Computed values

Mg2Ag5Zn2 (space group P-6m2) | r²SCAN | ⟨V_Bader⟩(Mg): 6.1 Å³ | ⟨V_Bader⟩(Ag): 21.5 Å³ | ⟨V_Bader⟩(Zn): 16.4 Å³
Co2AuSn4 (space group R-3m) | r²SCAN | ⟨V_Bader⟩(Co): 14.3 Å³ | ⟨V_Bader⟩(Au): 24.0 Å³ | ⟨V_Bader⟩(Sn): 20.7 Å³
Ca3CePu2N6 (space group C2/m) | r²SCAN | ⟨V_Bader⟩(Ca): 12.5 Å³ | ⟨V_Bader⟩(Ce): 16.6 Å³ | ⟨V_Bader⟩(Pu): 16.9 Å³ | ⟨V_Bader⟩(N): 16.0 Å³
TlYI4 (space group C2/m) | r²SCAN+rVV10 | ⟨V_Bader⟩(Tl): 33.9 Å³ | ⟨V_Bader⟩(Y): 16.0 Å³ | ⟨V_Bader⟩(I): 50.2 Å³
ScAu8Zn4 (space group I4/mmm) | r²SCAN | ⟨V_Bader⟩(Sc): 11.9 Å³ | ⟨V_Bader⟩(Au): 21.0 Å³ | ⟨V_Bader⟩(Zn): 11.0 Å³
FrZn2F6 (space group P-31m) | r²SCAN | ⟨V_Bader⟩(Fr): 41.8 Å³ | ⟨V_Bader⟩(Zn): 8.1 Å³ | ⟨V_Bader⟩(F): 15.7 Å³
Sn2GeI6 (space group P-31m) | r²SCAN+rVV10 | ⟨V_Bader⟩(Sn): 24.9 Å³ | ⟨V_Bader⟩(Ge): 19.6 Å³ | ⟨V_Bader⟩(I): 46.8 Å³
Sc4SiCSb (space group Cmcm) | r²SCAN | ⟨V_Bader⟩(Sc): 11.7 Å³ | ⟨V_Bader⟩(Si): 36.8 Å³ | ⟨V_Bader⟩(C): 15.9 Å³ | ⟨V_Bader⟩(Sb): 39.6 Å³
AgGaAl2 (space group P4/mmm) | r²SCAN | ⟨V_Bader⟩(Ag): 20.0 Å³ | ⟨V_Bader⟩(Ga): 18.8 Å³ | ⟨V_Bader⟩(Al): 13.8 Å³
AuF (space group I41/amd) | r²SCAN | ⟨V_Bader⟩(Au): 22.9 Å³ | ⟨V_Bader⟩(F): 15.8 Å³
C13H17NO4 (space group P-1) | r²SCAN+rVV10 | ⟨V_Bader⟩(C): 8.9 Å³ | ⟨V_Bader⟩(H): 6.2 Å³ | ⟨V_Bader⟩(O): 16.3 Å³ | ⟨V_Bader⟩(N): 12.8 Å³
CaFeGaO4 (space group Cmcm) | r²SCAN+U | ⟨V_Bader⟩(Ca): 11.5 Å³ | ⟨V_Bader⟩(Fe): 9.9 Å³ | ⟨V_Bader⟩(Ga): 9.1 Å³ | ⟨V_Bader⟩(O): 15.1 Å³
Ca2ZnBiAs (space group P21/m) | r²SCAN+rVV10 | ⟨V_Bader⟩(Ca): 15.6 Å³ | ⟨V_Bader⟩(Zn): 21.6 Å³ | ⟨V_Bader⟩(Bi): 49.8 Å³ | ⟨V_Bader⟩(As): 37.1 Å³
MgTaNi2 (space group P4/mmm) | r²SCAN | ⟨V_Bader⟩(Ta): 14.3 Å³ | ⟨V_Bader⟩(Ni): 17.9 Å³ | ⟨V_Bader⟩(Mg): 5.5 Å³
Ag3Mg2F7 (space group I4/mmm) | r²SCAN | ⟨V_Bader⟩(Ag): 18.6 Å³ | ⟨V_Bader⟩(Mg): 4.2 Å³ | ⟨V_Bader⟩(F): 12.5 Å³
WMn3B4 (space group Pm) | r²SCAN | ⟨V_Bader⟩(W): 12.7 Å³ | ⟨V_Bader⟩(Mn): 9.1 Å³ | ⟨V_Bader⟩(B): 8.1 Å³
MnAl3 (space group P42/mnm) | r²SCAN | ⟨V_Bader⟩(Mn): 29.8 Å³ | ⟨V_Bader⟩(Al): 11.7 Å³
Ca2Ni7GaP3 (space group I-4m2) | r²SCAN | ⟨V_Bader⟩(Ca): 12.0 Å³ | ⟨V_Bader⟩(Ni): 12.8 Å³ | ⟨V_Bader⟩(Ga): 11.8 Å³ | ⟨V_Bader⟩(P): 17.7 Å³
TaPtCu (space group Imm2) | r²SCAN | ⟨V_Bader⟩(Ta): 13.3 Å³ | ⟨V_Bader⟩(Pt): 18.9 Å³ | ⟨V_Bader⟩(Cu): 12.1 Å³
RhPd2Bi (space group P4/mmm) | r²SCAN | ⟨V_Bader⟩(Rh): 16.6 Å³ | ⟨V_Bader⟩(Pd): 16.2 Å³ | ⟨V_Bader⟩(Bi): 18.1 Å³
Al (space group R-3m) | r²SCAN | ⟨V_Bader⟩(Al): 16.0 Å³
Au8In3Ge2 (space group C2/m) | r²SCAN | ⟨V_Bader⟩(Au): 22.5 Å³ | ⟨V_Bader⟩(In): 18.4 Å³ | ⟨V_Bader⟩(Ge): 16.0 Å³
TlSO3Cl (space group R-3m) | r²SCAN | ⟨V_Bader⟩(Tl): 29.6 Å³ | ⟨V_Bader⟩(S): 5.0 Å³ | ⟨V_Bader⟩(Cl): 25.4 Å³ | ⟨V_Bader⟩(O): 17.4 Å³
FeNiGe4 (space group I4/mcm) | r²SCAN | ⟨V_Bader⟩(Fe): 11.3 Å³ | ⟨V_Bader⟩(Ni): 12.1 Å³ | ⟨V_Bader⟩(Ge): 15.8 Å³
Ca3HgI8 (space group R-3m) | r²SCAN+rVV10 | ⟨V_Bader⟩(Ca): 14.4 Å³ | ⟨V_Bader⟩(Hg): 23.3 Å³ | ⟨V_Bader⟩(I): 50.3 Å³
TiNi6Al3 (space group P21/m) | r²SCAN | ⟨V_Bader⟩(Ti): 9.4 Å³ | ⟨V_Bader⟩(Ni): 15.1 Å³ | ⟨V_Bader⟩(Al): 5.6 Å³
BaFe2S3 (space group Pm) | r²SCAN | ⟨V_Bader⟩(Ba): 27.7 Å³ | ⟨V_Bader⟩(Fe): 11.6 Å³ | ⟨V_Bader⟩(S): 27.9 Å³
Sr3Sn2As4 (space group C2/c) | r²SCAN+rVV10 | ⟨V_Bader⟩(Sr): 20.9 Å³ | ⟨V_Bader⟩(Sn): 26.6 Å³ | ⟨V_Bader⟩(As): 39.3 Å³
NaFeAs (space group P4/nmm) | r²SCAN | ⟨V_Bader⟩(Na): 9.7 Å³ | ⟨V_Bader⟩(Fe): 13.7 Å³ | ⟨V_Bader⟩(As): 33.3 Å³
Cu3(TeO3)Cl3 (space group P-1) | r²SCAN+U | ⟨V_Bader⟩(Cu): 12.0 Å³ | ⟨V_Bader⟩(O): 13.1 Å³ | ⟨V_Bader⟩(Te): 18.9 Å³ | ⟨V_Bader⟩(Cl): 26.9 Å³
NbRhPt2 (space group P4/mmm) | r²SCAN | ⟨V_Bader⟩(Nb): 11.8 Å³ | ⟨V_Bader⟩(Rh): 14.9 Å³ | ⟨V_Bader⟩(Pt): 17.1 Å³
GaZr2Te4 (space group P2/m) | r²SCAN+rVV10 | ⟨V_Bader⟩(Ga): 22.8 Å³ | ⟨V_Bader⟩(Zr): 15.4 Å³ | ⟨V_Bader⟩(Te): 40.2 Å³